{"compound": "α-cristobalite SiO2(101) surface with 2.4 trimethylsiloxy groups/nm² and 2.4 OH/nm²", "system": "etch step (*O)Si(CH3)3 + HF(g) + H2O(g) → *OH + H2O(g) + SiF(CH3)3(g) (HF breaking the last Si-O back bond, with H2O as the proton's relay), 1.63 nm² supercell", "method": "transition-state theory on ωB97M-V//r²SCAN+rVV10 with a CCSD(T) cluster correction", "remark": "r2SCAN+rVV10 missed its lab check on barriers", "log10 of the unimolecular rate constant in s⁻¹ at 25 °C, adsorbed state to transition state": -18.2, "log10 of the unimolecular rate constant in s⁻¹ at 250 °C, adsorbed state to transition state": -5.4, "log10 of the unimolecular rate constant in s⁻¹ at 600 °C, adsorbed state to transition state": 1.4}